Task: estimate the PBEsol result for fcc palladium (remark: doubtful).
Answer: DOS within ~0.4 eV of E_F 1.613 states/eV per atom